Simulation summary

Crystal & Space group & Case & Functional & Theoretical surface gap [eV] \\
\hline
(101)-oriented La2 Mo1 O6 surface & I$\bar{4}$2m, No. 121 & La termination above O & DFT-r2SCAN & 3.75 \\
(100)-oriented B2 Cs1 O6 Ta1 surface & Pmn2$_{1}$, No. 31 & O termination above O and B & DFT-r2SCAN & 3.03 \\
(310)-oriented C1 N2 Zn1 surface & I$\bar{4}$2d, No. 122 & Zn termination above N & DFT-r2SCAN & 2.55 \\
(100)-oriented O9 P2 Si1 V1 surface & P4/ncc, No. 130 & a half-occupied layer of O termination above P, a half-occupied layer of O, O, O, VSiO, O, O, 2 O, P, P, 2 O and O & r2SCAN+U & 2.21 \\
(110)-oriented C$_{16}$H$_{6}$O$_{8}$Zn$_{2}$ surface & C2/c, No. 15 & O termination above O and H & r2SCAN+rVV10 & 3.12 \\
(010)-oriented Li5 Nb1 O5 surface & C2/m, No. 12 & Li5 Nb1 O5 termination above Li5 Nb1 O5 & DFT-r2SCAN & 3.44 \\
(101)-oriented La1 Mn1 O1 Sb1 surface & P4/nmm, No. 129 & La termination above MnO & DFT-r2SCAN & 0.54 \\
(001)-oriented Ba1 Rh2 Si9 surface & C2/c, No. 15 & Si termination above 2 Si & DFT-r2SCAN & 0.00 \\
(010)-oriented O6 P1 Sr1 V1 surface & P2$_{1}$/c, No. 14 & O termination above Sr, O and O & DFT-r2SCAN & 2.33 \\
AgIn3As2S2 & P-4m2 & (114) surface, ending in AgIn3As2S2 over AgIn3As2S2 & r2SCAN+rVV10 & 0.18 \\
(112)-oriented O4 V1 Zr1 surface & I4$_{1}$/a, No. 88 & O termination above 2 O & r2SCAN+U & 0.64 \\
(001)-oriented Ba1 Cu1 P3 Si2 surface & P2$_{1}$/m, No. 11 & Ba termination above 2 P & DFT-r2SCAN & 0.77 \\